Simulation summary

compound; space group; system; method; vacuum work function [eV]
hexagonal Li2Nb3O6; P6_3/mcm; (0001) surface; PBEsol; 2.55
LiMoN2; P63/mmc; (10-14) surface; r2SCAN; 5.05
cubic Nb6RhAl; Pm-3; (321) surface; r2SCAN; 3.81
cubic TiV2W; Fm-3m; (110) surface; r2SCAN; 4.24
tetragonal WTc; P4_2/mmc; (111) surface; r2SCAN; 4.29
Rb2Zn2As2Br; I4/mmm; (105) surface; r2SCAN; 3.92
monoclinic TiAl5; P2/m; (111) surface; r2SCAN; 4.15
Ba2Zn; I4/mmm; (001) surface; r2SCAN+rVV10; 2.67
rhombohedral SrSn2Bi2; R-3m; (0001) surface; r2SCAN; 3.82
cubic Ba2BiCdO6; Fm-3m; (111) surface; r2SCAN; 4.15
cubic SrVO3; -; (210) surface; r2SCAN; 3.34
orthorhombic Hf2Zr2CuAu; Cmmm; (100) surface; r2SCAN; 3.83